The F interstitial in cubic tungsten mononitride (WN) (space group No. 221) (kick-out configuration with F on the N site, in equilibrium with 1 bar HF and 1 bar H$_2$, provided no compound precipitates) was studied in r2SCAN meta-GGA (remark: not checked against measurements; the lowest interstitial has a host atom off its site, which may take a high barrier to reach; in the undisturbed crystal it would dissolve less, bind to vacancies much more strongly and perhaps move faster), where its log10 of the fluorine solubility (atoms per host atom) at 100 °C equals -25.5, its log10 of the fluorine solubility (atoms per host atom) at 400 °C equals -16.1 and its log10 of the fluorine solubility (atoms per host atom) at 800 °C equals -11.6. Within rev-vdW-DF2, Ir(100) with one top-layer Ir atom replaced by As (As displaced from the lattice site after relaxation) (remark: this method missed its lab check on pure metals; the real surface reconstructs, unlike this one) is found to have an energy change on replacing one iridium atom with arsenic drawn from gaseous AsH$_3$ less 3/2 H$_2$, the removed atom going to solid iridium of -2.33 eV and a segregation energy E$_{seg}$ with respect to the same type of site at a depth of 3.8 Å (negative if this site is favoured) of -3.08 eV. O at an interstitial site in low-density amorphous InGaZnO$_4$, ρ = 5.53 g cm⁻³ (at a site where it rests at charge 0 as a peroxide ion, with O bonded to Ga at 1.86 Å, and O bonded to Zn at 2.12 Å, Zn at 2.14 Å, In at 2.22 Å, Fermi level at the conduction band minimum, against ½O2) was studied in r2SCAN meta-GGA (remark: a learned potential made the glass; not checked against measurements, and a related check on crystals missed; one site in one model), where its energy required to form the defect in charge state 0 equals 0.55 eV and its energy required to form the defect in charge state -2 equals -0.53 eV. Within r²SCAN-D4//ωB97X-D3(BJ), the reactant complex of the gas-phase reaction CH3C(O)OH + SiF(OSiH3)3 → HF + Si(OSiH3)3(OC(O)(CH3)) (singlet; second reactant: a molecular model of a fluoride; surface modeled: silica) (remark: not checked against measurements) is found to have an enthalpy minus the summed enthalpies of the isolated reactants, all at 298 K of -39.2 kJ/mol. Within HSE06 ΔSCF on r²SCAN+rVV10 geometries, a C atom (in C5H7O2; bonded to O and 2 C, and to N of the surface) of reacted acetylacetone (enol) (split into C5H7O2 (on Al and N) and H (on N)) on bare, unpassivated (10-10) AlN (adsorbed at a surface density of 1.08 × 10¹⁴ per cm²) (remark: its lab check passed, but had no case like this; other products may be lower) is found to have a C 1s core-electron binding energy (CEBE) from the adsorbate-free substrate's vacuum level on a scale anchored to one measured line of 291.63 eV. the breaking of the Si-N bond of the SiN_x model cluster Si(NH2)3-NHSi(OH)3 by the HF/H3O⁺ pair in water (3 more waters included explicitly, 1 mol dm⁻³ etchant with its components already associated, proceeds associatively) was studied in PBE0-D3(BJ)/SMD//B3LYP-D4 (remark: this method missed its lab check; the change with temperature is unreliable; probably overstates the barrier, as another protonated group would leave first; another path, with a much lower barrier, may be taken instead; ωB97M-V's Si-N barriers are far below those from measured etch rates), where its log10 of the Eyring rate constant per bond (s⁻¹) at 80 °C and 1 M preassociated etchant equals 2.7. Within r²SCAN+rVV10, Sc-doped m-HfO$_2$ (P21/c), 12.5 cat% Sc, with 3.12% compensating O vacancies (epitaxially strained to the (001) plane of the polar phase at +2% biaxial strain, in its own lowest-energy orientation, single Hf$_{28}$Sc$_4$O$_{62}$ SQS) is found to have an average effective coordination number of Sc of 6.1, a mean bond length around Sc of 2.118 Å, an average effective coordination number of Hf of 6.5, a mean bond length around Hf of 2.119 Å, an average effective coordination number of O of 3.4 and a mean bond length around O of 2.120 Å. Within r²SCAN+rVV10, the reaction H* + H* → H2(g) (recombinative desorption) with one atom from each of two neighbouring top atoms that aren't dimerised (SiH-H and SiH-H) on H-passivated Si(001)-(2×1) with −1.5% biaxial in-plane strain (2.29 nm² supercell) is found to have a ZPE correction to the barrier of -0.10 eV and a zero-point vibrational contribution to the energy of reaction to the separated products of -0.15 eV. CH$_2$C/Ru(10-15) was studied in r²SCAN+rVV10//rev-vdW-DF2 (remark: the same calculation in rev-vdW-DF2 missed its lab check), where its E$_f$ (vs. CH$_4$(g), H$_2$(g)) equals 1.25 eV. the fourth transition state in the aqueous cleavage of the Si-Si bond of SiF-Si under the dimer of a nine-atom cage cut from Si(100) and capped with H (a cluster model of silicon) by F⁻ (3 further explicit waters, etchant at 1 mol/L, associative path; at this point: H transfer) was studied in B3LYP-D4/C-PCM, where its d(Si–Si) for the bond to the leaving group equals 4.371 Å and its absolute value of the imaginary frequency equals 773 cm⁻¹. the gas-phase dissociative electron attachment e⁻ + tBu → CMe2⁻ + CH3 (parent molecule: tert-butyl radical) was studied in B2GP-PLYP-D3(BJ)//ωB97X-D3(BJ) (remark: not checked against measurements), where its thermodynamic threshold energy at 0 K equals 3.72 eV. Within r2SCAN meta-GGA, a Zn atom (bonded to 3 O and 1 H; to 4 O without the defect; 1.75 Å from the defect) at an O vacancy holding one H (charge +1; as H on metal; the missing O was bonded to 1 Ga and 3 Zn; nearest metals Ga at 1.7 Å, Zn at 1.9 Å, Zn at 2.5 Å, Zn at 2.6 Å and Zn at 3.2 Å) in amorphous In-Ga-Zn-O (In:Ga:Zn = 1:1:4) (remark: such values missed their lab check; a learned potential made the glass; includes a lasting rearrangement of the glass) is found to have a ⁶⁷Zn NQCC (C_Q) of -30.6 MHz and an EFG asymmetry parameter η of 0.49.